formula	space group	case	theory	remark	result
Zr2S	P6_3/mmc, #194	uniaxial [0001] strain of -0.75%	r2SCAN meta-GGA	-	minimum optical phonon frequency ω_min at the Γ point (imaginary modes negative) 86.38 cm^-1
RuSn	P6_3/mmc, #194	-	BEEF-vdW	-	minimum optical phonon frequency ω_min at the Γ point (imaginary modes negative) 111.2 cm^-1
AsTeBr	P6_3mc, #186	-	rev-vdW-DF2	-	minimum optical phonon frequency ω_min at the Γ point (imaginary modes negative) 23.21 cm^-1; directionally averaged lattice thermal conductivity κL at 300 K 3.360 W/(m·K); κph(300 K) perpendicular to the c axis 4.639 W/(m·K); orientation-averaged phonon thermal conductivity at 300 K for isotopically pure material 3.394 W/(m·K)
BiAuF6	Fm-3m	-	HSE06 hybrid DFT	doubtful: a missing or small moment may come from starting with too little spin, or none	minimum optical phonon frequency ω_min at the Γ point (imaginary modes negative) -693.1 cm^-1